* a-InGaZnO₄ (cooling rate 270 K/ps), O atom (bonded to 2 In, 1 Ga and 1 Zn; 2.46 Å from the defect) at an O vacancy holding one H (charge -1; as H on metal; the missing O was bonded to 2 In and 2 Zn; nearest metals Zn at 1.7 Å, Zn at 1.9 Å, In at 2.7 Å, In at 2.7 Å and Ga at 3.2 Å): r²SCAN (remark: not checked against measurements; a learned potential made the glass; metals trap two of the electrons, and in HSE06 such forms are almost never as stable as charge +1; includes a lasting rearrangement of the glass; without the cell's charged background, about 0.2 eV higher per unit of positive charge; with the core hole its sign may differ) initial-state O 1s binding energy relative to the average for oxygen in the defect-free film -0.05 eV, O 1s binding energy shift in the initial-state approximation, relative to the same atom without the defect 0.21 eV